Computed values

crystal, symmetry, case, functional, remark, CBM effective mass [m_0]
FrGaO2, I-42d, -, HSE06, -, 0.27
scandium gold oxide Sc3AuO6, P-1, -, r2SCAN+D3(BJ), -, 1.72
Sn6SiO8, F-43m, -, r²SCAN, -, 0.47
YSc3GaN5, R3m, -, PBEsol, doubtful: the gap is so narrow that the bands may be inverted, 0.29
Sr4Se3S, Pm-3m, -, PBEsol, -, 0.37
rocksalt barium telluride, Fm-3m, at a pressure of 1 GPa, r²SCAN, -, 0.37
copper aluminum gallium sulfide Cu3AlGa2S6, C2/m, -, r²SCAN, doubtful, 0.33
Cd2PbS2Te, I-4m2, -, r²SCAN, -, 0.35
barium calcium lead selenide Ba2CaPbSe4, P2/m, -, PBEsol, doubtful, 0.44
GaAl3BP5, R3m, -, LDA, -, 0.23
ScBi3As4O16, P2, -, HISS, -, 1.13
Ag2GeTe2Se, Cmc2_1, -, HSE06, -, 0.09
lithium aluminum telluride (LiAlTe2), P-3m1, -, LDA (VWN), -, 0.27
SrGeN2O8, C2/m, -, AM05, -, 0.67
CaZnHf2O6, Imm2, -, HSE06, -, 0.45
copper indium gallium oxide Cu2InGaO4, C2/m, -, EV93, -, 0.47
RbVBr6, C2/m, -, r²SCAN, doubtful, 2.01
strontium tin fluoride SrSnF6, Fm-3m, -, PBEsol, -, 0.72
CsAlC2O6, R-3, -, PBEsol, doubtful, 1.54
In3Ga3Sb2As2P2, Cm, -, r2SCAN+D3(BJ)-ATM, -, 0.05
ScSbO4, Cmmm, -, TASK, -, 0.41
RbNa2BN2, I4/mmm, -, TASK, -, 0.43
Ba2InAsO6, Fm-3m, -, HISS+SOC, -, 0.23
NaTlS, P3m1, -, HLE17, -, 0.31